DFT results

## TaNb$_{5}$W$_{4}$Al$_{2}$ in I4mm, tetragonal
DFT-PBEsol results
E$_{form}$: -0.1 eV/atom

## Co5B2 in C2/c
DFT-PBEsol results
E$_{form}$: -0.2 eV/atom

## Ca$_{2}$Au$_{2}$Ag$_{3}$ in C2/m, monoclinic
DFT (r2SCAN) results
E$_{form}$: -0.5 eV/atom

## Zr$_{3}$Ge in Pm$\bar{3}$n, cubic
PET-OMat-S (machine-learned potential) results
E$_{form}$: -0.4 eV/atom

## C$_{4}$H$_{6}$Cl$_{10}$Sn$_{4}$ in P$\bar{1}$, triclinic
revTPSS results
remark: doubtful: it includes the strain energy of another functional's geometry
E$_{form}$: -0.5 eV/atom

## CaAgBi in P6$_{3}$/mmc, hexagonal
SevenNet-0 (machine-learned potential) results
remark: doubtful: it relaxed to a cell whose proportions differ from the given one's by over 8%
E$_{form}$: -0.5 eV/atom

## Cu$_{5}$Zn$_{4}$In in P4/mmm, tetragonal
rev-vdW-DF2 results
remark: doubtful: it includes the strain energy of another functional's geometry
E$_{form}$: 0.0 eV/atom

## Ni$_{2}$Cu$_{3}$In$_{5}$ in P3m1, trigonal
PET-OMat-S (machine-learned potential) results
E$_{form}$: 0.1 eV/atom

## NiAu$_{7}$ in I4/mmm, tetragonal
hybrid DFT (HSE06) results
E$_{form}$: 0.1 eV/atom

## Pd$_{2}$Cu$_{3}$In$_{2}$ in C2/m, monoclinic
DFT (r2SCAN) results
E$_{form}$: -0.2 eV/atom

## BaMnSb$_{2}$ in P4/nmm, tetragonal
DFT (LDA) results
E$_{form}$: -0.5 eV/atom

## TaTiCo$_{10}$ in Pmmm, orthorhombic
SevenNet-0 (machine-learned potential) results
E$_{form}$: -0.1 eV/atom

## WC in P4/nmm, tetragonal
MACE-MPA-0 (machine-learned potential) results
E$_{form}$: 0.2 eV/atom
lab value: WC (P-6m2): formation enthalpy -40.166 kJ/mol (298 K)

## NbReSe4 in Pm
DFT (LDA) results
remark: doubtful: it includes the strain energy of another functional's geometry
E$_{form}$: -0.7 eV/atom

## WPd$_{7}$ in I4/mmm, tetragonal
hybrid DFT (HSE06) results
remark: doubtful: it includes the strain energy of another functional's geometry
E$_{form}$: -0.1 eV/atom

## SiGeO$_{4}$ in I$\bar{4}$, tetragonal
DFT (r2SCAN) results
E$_{form}$: -2.4 eV/atom